First-principles data

| formula | space group | system | functional | remark | result |
|---|---|---|---|---|---|
| zinc-blende ZnS | - | Y dopant on a Zn site (Y(Zn)), in the growth that favours it most, with chemical potentials relative to the elements of -3.08 eV for Y and 0 eV for Zn | r2SCAN with HSE06 band edges | not checked against measurements | charge-state +1 formation energy (E_F at the VB maximum) -0.46 eV; charge-state -1 formation energy (E_F at the VB maximum) 6.33 eV; defect formation energy with E_F halfway between the VBM and CBM 1.23 eV |
| tetragonal BaTiO3 | P4mm | interstitial K, in the growth that favours it most, with chemical potentials relative to the elements of 0 eV for K | r2SCAN with HSE06 band edges | the perfect host is probably unstable at 0 K; a lower state may be missing; not checked against measurements | charge-state +1 formation energy (E_F at the VB maximum) 3.13 eV; defect formation energy with E_F halfway between the VBM and CBM 4.78 eV |
| ferroelectric orthorhombic HfO2 | - | Co dopant on a Hf site (Co(Hf)), in the growth that favours it most, with chemical potentials relative to the elements of -1.77 eV for Co and -9.15 eV for Hf | r2SCAN with HSE06 band edges | not checked against measurements | charge-state -4 formation energy (E_F at the VB maximum) 17.27 eV; defect formation energy with E_F halfway between the VBM and CBM 0.33 eV |
| ordered In0.5Al0.5P | P-4m2 | Cr dopant on an Al site (Cr(Al)), in the growth that favours it most, with chemical potentials relative to the elements of -1.01 eV for Cr and -1.35 eV for Al | r2SCAN with HSE06 band edges | not checked against measurements | charge-state +1 formation energy (E_F at the VB maximum) 0.91 eV; charge-state 0 formation energy (E_F at the VB maximum) 1.40 eV; charge-state -1 formation energy (E_F at the VB maximum) 2.57 eV; charge-state -2 formation energy (E_F at the VB maximum) 4.75 eV; defect formation energy with E_F halfway between the VBM and CBM 1.40 eV |